{"formula": "O substituting for one Al atom in the top layer of Al/Co-terminated CoAl(110)", "case": "oxygen relaxes away from the ideal site", "xc": "RPBE on rescaled rev-vdW-DF2 geometries", "remark": "the same calculation in rev-vdW-DF2 missed its lab check on pure metals; metastable, as the impurity lies lower away from the site", "substitution energy (O taken from gaseous H2O minus H2, Al returned to solid Al) [eV]": 2.70, "segregation energy (from the like site 4.1 Å deep, negative if this site is favored) [eV]": -2.04}
{"formula": "Cl substituting for one Ru atom at a depth of 3.0 Å in Ru(10-10)", "xc": "r2SCAN+rVV10 on rescaled rev-vdW-DF2 geometries", "remark": "the same calculation in rev-vdW-DF2 missed its lab check on pure metals", "substitution energy (Cl taken from gaseous HCl minus ½ H2, Ru returned to solid Ru) [eV]": 4.66, "segregation energy (from the like site 4.6 Å deep, negative if this site is favored) [eV]": 0.02}
{"formula": "Mo in place of one Sc atom 2.6 Å below the Al/Sc-terminated Al3Sc(111) surface", "xc": "r2SCAN+rVV10 on rescaled rev-vdW-DF2 geometries", "remark": "the same calculation in rev-vdW-DF2 missed its lab check on pure metals; run without spin, though it may be magnetic", "substitution energy (Mo taken from solid Mo, Sc returned to solid Sc) [eV]": 0.98, "segregation energy (from the like site 4.9 Å deep, negative if this site is favored) [eV]": -0.45}
{"formula": "Hf substituting for one W atom at a depth of 1.5 Å in W(100)", "xc": "rev-vdW-DF2", "remark": "this method missed its lab check on pure metals", "substitution energy (Hf taken from solid Hf, W returned to solid W) [eV]": 0.09, "segregation energy (from the like site 4.6 Å deep, negative if this site is favored) [eV]": -0.07}
{"formula": "O-substituted Al₃Ti(110) (Al-terminated, one Al → O, site depth 5.4 Å)", "case": "oxygen relaxes away from the ideal site", "xc": "RPBE on rescaled rev-vdW-DF2 geometries", "remark": "the same calculation in rev-vdW-DF2 missed its lab check on pure metals", "substitution energy (O taken from gaseous H2O minus H2, Al returned to solid Al) [eV]": 1.89}
{"formula": "F substituting for one Si atom at a depth of 4.4 Å in Co/Si-terminated CoSi(100)", "xc": "RPBE on rescaled rev-vdW-DF2 geometries", "remark": "the same calculation in rev-vdW-DF2 missed its lab check on pure metals; the clean slab may be magnetic", "substitution energy (F taken from gaseous HF minus ½ H2, Si returned to solid Si) [eV]": 4.72}
{"formula": "I in place of one Al atom in the top plane of the Al/Rh-terminated RhAl(110) surface", "case": "I relaxes off the site", "xc": "rev-vdW-DF2", "remark": "this method missed its lab check on pure metals", "substitution energy (I taken from gaseous HI minus ½ H2, Al returned to solid Al) [eV]": 0.48, "segregation energy (from the like site 4.3 Å deep, negative if this site is favored) [eV]": -5.52}
{"formula": "O in place of one Mo atom 2.4 Å below the Si-terminated hexagonal MoSi2(10-11) surface", "case": "O relaxes off the site", "xc": "rev-vdW-DF2", "remark": "this method missed its lab check on pure metals; metastable, as the impurity lies over 1 eV lower away from the site", "substitution energy (O taken from gaseous H2O minus H2, Mo returned to solid Mo) [eV]": 2.39, "segregation energy (from the like site 4.6 Å deep, negative if this site is favored) [eV]": -0.63}